Computed values

ordered Hf₀.₅Ti₀.₅N (space group R3̄m, rhombohedral) by the RPA on formation and cohesion (on r²SCAN's orbitals) => cohesive energy E_coh from ACFDT-RPA 6.88 eV per atom
tetragonal Zr₂Fe by the RPA on formation and cohesion (on r²SCAN's orbitals) => cohesive energy E_coh from ACFDT-RPA 5.41 eV per atom